| formula | symmetry | case | method | remark | result |
|---|---|---|---|---|---|
| clean CoSi2(111) with the surface stacking sequence Si/Co/Si | - | surface Co atom (bonded to H and 7 Si; 0.6 Å below the adsorbate-free surface's top heavy atom) beside reacted SiH2(NHtBu)2 (split into C8H21N2Si (on Co and Si) and H (on Co and Si)), θ = 0.91 nm⁻² | PBEsol ΔSCF on r2SCAN+rVV10 geometries | its lab check passed, but had no case like this; its calibration, in a metal, may not carry over; other products may be lower | Co 2p3/2 XPS peak position on a Fermi-referenced binding-energy scale calibrated with one measured line 778.54 eV |
| SiCl4 adsorbed on α-cristobalite SiO2(101) with 4.9 single silanols per nm² | - | coverage 0.61 per nm², intact | r2SCAN+rVV10 | this method missed its lab check | ΔE_ads (negative means binding) -0.42 eV |
| InGaZnO4 with an amorphous structure | - | In atom (neighbours O at 2.07, 2.08, 2.16, 2.21 and 2.29 Å; nearest metal Zn at 3.01 Å; 4.02 Å from the defect) at an O vacancy (charge +1; the missing O was bonded to 2 In and 2 Zn; nearest metals Zn at 1.9 Å, In at 2.1 Å, In at 2.4 Å, Ga at 3.0 Å and Zn at 3.4 Å) | HSE06 on r2SCAN geometries | a learned potential made the glass; it may ionize in a larger cell; this form is never the stable one in HSE06 | site-projected s spin magnetisation (PAW sphere) 0.005 electrons; np↑ − np↓ within the atomic PAW sphere 0.000 electrons; local d spin magnetization in the PAW sphere 0.000 electrons |
| the gas-phase abstraction Si2H6 + Br → SiH3SiH2 + HBr | - | - | ωB97X-D3(BJ) | - | ΔS_rxn at 298 K and 1 bar 41.2 J/(mol K); change in zero-point energy on reaction -8.7 kJ/mol |
| baddeleyite-type HfO2 | - | Ru interstitial (Ru_i), charge +3, spin 1/2, about Ci symmetry, nucleus: O with 3 Hf at 2.06 to 2.08 Å, 3.7 Å from the atom with the most spin, mean of 2 alike | DD-PBE0 on HSE06 geometries | - | ¹⁷O isotropic hyperfine coupling constant -0.97 MHz; ¹⁷O dipolar hyperfine coupling T (A∥ = a_iso + 2T) -0.77 MHz; quadrupolar coupling constant χ of oxygen-17 -0.78 MHz; net spin within the atom's Voronoi cell 0.003 electrons |
| sellaite (MgF2) | - | Zn interstitial (Zn_i), using elemental reference phases for the atomic chemical potentials | r2SCAN with HSE06 band edges | a lower state may be missing; the guest may have taken a host atom's site; an unsure finite-size correction; not checked against measurements | formation energy with the Fermi level at midgap 2.13 eV; lowest-formation-energy charge state at midgap 2 e |
| uncoated Cu2O(111) substrate | - | ordered monolayer of the phosphonic acid C12H11O3P (R-PO(OH)2 → RPO3H* + H*, R = biphenyl-4-yl, H* on a surface anion) | r2SCAN+rVV10 on rev-vdW-DF2 geometries | this kind of calculation missed its lab check; a non-stoichiometric surface may be more stable; at one density or more, not every molecule is bonded to the surface; at one density or more, protons moved, so the layer isn't quite the equation's product; at one density or more, includes a rearrangement of the surface | molecular surface concentration (3.23 or 4.84, whichever has the lower energy per molecule) 3.23 molecules/nm² |
| sphalerite-structure ZnO:Mg (4.17 at.% of cations) | - | zero stress, one Zn46Mg2O48 special quasirandom structure (SQS) | GGA-PBEsol | not checked against measurements | total energy difference with respect to the wurtzite phase 15.0 meV per formula unit |
| gas-phase reaction Mo(C2H4)(CO)5 → Mo(C2H4)(CO)4 + CO | - | - | a collision-limit estimate on CCSD(T)//PBE0-D3(BJ) | not checked against measurements | log10 of an upper bound on the high-pressure rate constant in s⁻¹ at 200 °C 2.7; log10 of an upper bound on the high-pressure rate constant in s⁻¹ at 300 °C 5.4; log10 of an upper bound on the high-pressure rate constant in s⁻¹ at 400 °C 7.3 |
| one excess H2O in molecular or dissociated (2 OH) form in a-InGaZnO (In/Ga/Zn = 5/1/6) | - | mean over sites beside voids, Fermi level at the conduction band minimum, against water vapour | HSE06 (relaxed in HSE06) | a learned potential made the glass; not checked against measurements, and a related check on crystals missed; without dispersion | formation energy (charge 0, as two hydroxyls) -0.87 eV; formation energy (charge 0, as a whole molecule) -0.36 eV |
| amorphous InGaZnO_x (In/Ga/Zn molar ratio 4/2/3) | - | random atom, without defects | HSE06 ΔSCF on r2SCAN geometries | not checked against measurements; a learned potential made the glass | In 3d ⟨ΔEb⟩ over 12 sites (zero at the mean In binding energy of the film without defects) -0.02 eV; XPS binding-energy shift of In 3d from the indium average in the defect-free film (lowest value among 12 sites) -0.50 eV; maximum ΔEB(In 3d) over 12 sites, referenced to the mean for In in the defect-free film 0.30 eV; In 3d XPS BE shift variability between sites (1 SD, n = 12) 0.26 eV; mean In 3d binding energy of the 5 sites bound to 5 O minus that of all In atoms in the defect-free film 0.11 eV; mean In 3d binding energy of the 7 sites bound to 6 O minus that of all In atoms in the defect-free film -0.11 eV |
| aqueous conversion of [Ga(NH3)3(H2O)3]³⁺ (octahedral, singlet) to [Ga(NH3)3(H2O)2]³⁺ (trigonal bipyramidal, singlet) | - | reaction balanced with liquid water | PBE0-D3(BJ)/SMD//B3LYP-D4 with no outer waters | not checked against measurements | ΔG° at 25 °C 13.8 kJ/mol |
| wurtzite AlN with Y on 16.7% of the cation sites | - | (0001) film at -2% biaxial strain, one quasi-random Al40Y8N48 cell | r2SCAN+rVV10 | - | crystal density 3.823 g/cm^3; effective polar phonon frequency perpendicular to the c axis 618 cm^-1; effective polar phonon frequency along the c axis 548 cm^-1 |
| bare NiSi(010) slab cut from the Pnma cell with b as its shortest edge | - | reaction MoCl5 → MoCl4* + Cl* at a full inhibitor layer of (dimethylamino)trimethylsilane (bound by SiMe3(NMe2) → SiC5H14N* + ½ H2; 0.9 per nm²), 1.13 nm² periodic slab, gas held at 10 Pa | transition-state theory on rev-vdW-DF2//r2SCAN+rVV10 | not checked against measurements; an unconfirmed saddle; other bonds change too; the slab has a lower form; with estimated vibrations | log10 of the back-reaction rate constant in s⁻¹ at 400 °C 10.8 |
| isolated neutral N–Pb diatomic system | - | lowest-lying state found, unrestricted orbitals | scalar-relativistic r2SCAN | - | twice the total spin projection (2S_z) at 1.1 Å 1; twice the total spin projection (2S_z) at 1.2 Å 1; twice the total spin projection (2S_z) at 1.3 Å 1; twice the total spin projection (2S_z) at 1.4 Å 1; twice the total spin projection (2S_z) at 1.5 Å 1; twice the total spin projection (2S_z) at 1.6 Å 1 |
| Ni vacancy on Ni/Si-terminated δ-Ni2Si(001) | - | non-reconstructed surface, lowest-γ termination | RPBE | not checked against measurements; a lower form of the defect may exist; this ideal face wouldn't be stable in equilibrium | effective formation energy, measured from the perfectly stoichiometric bulk crystal at 300 °C 0.42 eV |
| Cl-capped silicon (100)-(2×1) surface, one Cl on each atom of the dimers | - | reaction Cl* + PH2(tBu) → PH(tBu)* + HCl (PH2(tBu) = (tert-butyl)phosphine), A = 1.18 nm² per cell | r2SCAN+rVV10 | the saddle may be that of another motion | dTS(H–Cl) of the bond formed in the reaction 1.38 angstrom; dTS(P–Si) of the bond formed in the reaction 2.26 angstrom; dTS(Cl–Si) of the bond cleaved in the reaction 4.56 angstrom; dTS(H–P) of the bond cleaved in the reaction 1.89 angstrom; lower bound for the imaginary normal-mode frequency of the first-order saddle point 46 cm^-1; ZPE correction to the transition-state energy, relative to the separated reactants 0.00 eV |
| Au3In | Pmmn | with the a axis shorter than b | GGA-PBEsol | not checked against measurements | squared Drude plasma frequency (ħω_p)² along a 78.0 eV²; bb component of the squared intraband plasma frequency, (ħω_p,bb)² 61.0 eV²; squared Drude plasma frequency (ħω_p)² along c 54.3 eV² |
| the reaction C2H2* → 2 CH* on Ir(211) | - | - | rev-vdW-DF2 | this method missed its lab check | Ea from the adsorbed reactant 1.13 eV; transition-state energy referenced to the vapor-phase reactant -2.29 eV |
| tetragonal P42/nmc Hf0.25Zr0.75O2 with Sc substituting 6.25% of the cation sites and charge-compensating vacancies on 1.56% of the O sites | - | zero stress, one Zr23Hf7Sc2O63 special quasirandom structure (SQS) | r²SCAN | not checked against measurements | shortest edge length of the pseudo-cubic unit cell 5.083 angstrom; intermediate pseudocubic lattice parameter 5.083 angstrom; longest edge of the pseudocubic cell 5.194 angstrom |
| second transition state in the aqueous cleavage of the Si-O bond of Si(OH)3-OGa(OH)2(H2O) (a cluster model of a silicate of Ga) by water | - | 3 further explicit waters, in pure water, associative path; at this point: H transfer | ωB97M-V/SMD//B3LYP-D4 | - | Wiberg index of the scissile Si–O bond to the leaving group 0.45; intrinsic atomic orbital (IAO) charge on the Si center 1.88 e; IAO charge q(O) of the leaving atom -0.83 e |
| adsorbed HI on Al/Co-terminated CoAl(110) | - | - | detailed balance with unit sticking on r2SCAN+rVV10//rev-vdW-DF2 | the same calculation in rev-vdW-DF2 missed its lab check on binding energies; the slab's lower magnetic state isn't used | desorption rate constant at 200 °C, log10(k/s⁻¹) 7.2; desorption rate constant at 300 °C, log10(k/s⁻¹) 8.4; desorption rate constant at 400 °C, log10(k/s⁻¹) 9.3 |
| gaseous AlH2(OSiH3)⁻ | - | doublet, anion of: dihydrido(siloxo)aluminium | ωB97X-D3(BJ) | - | distance between the central Al atom and a coordinating H atom 1.631 angstrom; Al–O separation 1.785 angstrom; H–Al–H interatomic angle 112 °; smallest H–Al–O valence angle 108 °; θ_max(H–Al–O) 109 ° |
| amorphous Ga-Zn-O with Ga:Zn = 1:5 | - | O atom (bonded to 1 Ga and 2 Zn; 3.87 Å from the defect) at interstitial H (charge -1; as a hydroxyl; nearest metals Zn at 2.2 Å, Ga at 2.3 Å, Zn at 2.5 Å, Zn at 2.6 Å and Zn at 2.7 Å) | r²SCAN | such values missed their lab check; a learned potential made the glass; metals trap two of the electrons, and in HSE06 such forms are almost never as stable as charge +1; includes a lasting rearrangement of the glass | oxygen-17 quadrupolar coupling C_Q 3.82 MHz; electric-field-gradient (EFG) asymmetry η 0.70 |